the aqueous equilibrium [Co(H2O)6]²⁺ + C6H4NO2⁻ ⇌ [Co(C6H4NO2)(H2O)4]⁺ + 2 H2O, ligand, in any protonation state: picolinate
functional: LC-ωPBE-D3(BJ)/SMD//B3LYP-D4 with no outer waters
remark: the same calculation in ωB97M-V/SMD missed its lab check; the method's mean absolute error on like measurements is 8.8 log units
log10 of the association constant at 25 °C: 14.6

gaseous GeHMe2, name: hydridodimethylgermanium
functional: r2SCAN-D4//ωB97X-D3(BJ)
remark: not checked against measurements
vertical ionization potential: 7.76 eV
AIE: 6.84 eV
vertical electron affinity (VEA): 0.48 eV
adiabatic electron affinity EA_ad: 1.19 eV
anion vertical detachment energy: 1.69 eV

hydroxylated monoclinic ZrO2(-111) facet bearing 4.5 bridging OH groups per square nanometer, MoCl5 adsorbed, in-plane cell area 1.33 nm²
functional: r2SCAN+rVV10
remark: not checked against measurements; includes a rearrangement of the surface
energy of molecular adsorption, with negative values meaning bound: -3.32 eV

homogeneous gas-phase silylation step SiH(CH3)3 + SiH4 → CH3SiH(CH3)SiH3 + CH4
functional: r2SCAN-D4//ωB97X-D3(BJ)
remark: not checked against measurements
enthalpy of reaction at 298 K: -1.1 kJ/mol